DFT results

## γ-InSe (R3m)
G0W0@r2SCAN results
minimum direct band gap Eg (G0W0 on r2SCAN): 1.57 eV
difference between the direct and fundamental band gaps (G0W0 from r2SCAN): 0.00 eV
measured: smallest direct gap = 1.35 eV (rhombohedral)

## KCoO2 (I-42d)
GGA-PBE results
magnetization M: 0.00 μB per atom

## AlH3TeO6 (P63)
r2SCAN+rVV10 results
density ρ: 4.02 g cm⁻³
energy above the convex hull of competing phases: 57 meV per atom
atomisation energy per atom: 4.34 eV per atom

## La3Zn8 (Immm)
GGA-PBE results
K0: 58 GPa

## Li9Ti10Ni10Al11 (P-4m2)
r²SCAN results
magnetization M: 0.00 μB per atom

## Pb2AuI7 (P-1)
HSE06 results
calculated minimum vertical gap between the valence and conduction bands: 1.51 eV

## TiVFe2Co4 (P4/mmm)
r²SCAN results
magnetization M: 1.56 μB per atom

## HfVF8 (Cccm)
HSE06 results
calculated electronic band gap: 4.02 eV